Computed values

[PBEsol] K2BaPtO4 (I-4m2), +2% biaxial strain in the (001) plane, other dimensions held: reflectance at 589 nm = 10.87 %, refractive index at 589 nm = 1.372, extinction coefficient at 589 nm = 0.729, refractive index at 193 nm = 2.350, extinction coefficient at 193 nm = 1.148
[r2SCAN] triclinic Na₂Ba₂UO₂S₄ (P1̄), (001) biaxial strain, ε_∥ = +4.5%, ε_⊥ = 0 (remark: without LO-TO splitting): top optical phonon = 667 cm⁻¹
[PET-OMAD-S (machine-learned potential)] monoclinic Sc₄SbTe₄ (C2/m), -1% [001] uniaxial strain: energy relative to the unstrained cell = 0.481 meV/atom, uniaxial stress, positive in tension = -0.562 GPa
[PBEsol] orthorhombic Mg₂AsN₃ (Cmc2₁), +3.38% [100]/[001] shear strain: onset of strong absorption (10 per μm) = 3.942 eV, reflectance at 589 nm = 16.72 %, refractive index at 589 nm = 2.384, extinction coefficient at 589 nm = 0.000, refractive index at 193 nm = 2.200, extinction coefficient at 193 nm = 1.344
[SOGGA11] B8AsP3Sb4 (C2): mean electron mass = 0.28 electron masses
[HSE06] monoclinic Lu₂Nb₂SiO₉ (C2/m): computed band gap = 0.9 eV
[PET-OMat-S (machine-learned potential)] tetragonal TiFe₃Ga₂ intermetallic (P4/mmm): elastic constant C44 = 84.13 GPa, Poisson's ratio (Hill average) = 0.278, longitudinal speed of sound in a polycrystal = 5.479 km/s, transverse speed of sound in a polycrystal = 3.037 km/s, elastic Debye temperature = 434.5 K
[PET-MAD-S 1.6 (machine-learned potential)] rhombohedral CuTeAsSe (R3m): energy of formation = 0.0 eV per atom
[LDA] PH3 (Ama2) (remark: doubtful: it relaxed to a cell whose proportions differ from the given one's by over 8%): volume = 11 Å³ per atom
[r2SCAN] triclinic Cu₃AgNb₄O₁₂ (copper silver niobium oxide) (P1): longest distance from O to its first shell of neighbours = 2.253 Å
[OFR2] tetragonal Fe₂Pd₅Ni₂Si (iron palladium nickel silicide) (P4/mmm): net moment = 0.9 μB per atom
[r2SCAN] rhombohedral Y₃ScO₆ (yttrium scandium oxide) (R3), +0.8% [0001] uniaxial strain: energy relative to the unstrained cell = 0.408 meV/atom, uniaxial stress, positive in tension = 1.186 GPa